First-principles data

Crystal & Symmetry & Functional & Volume [Å³/atom] \\
\hline
La$_3$PdAg$_2$In$_3$ & P-62m, No. 189 & r²SCAN & 25.3 \\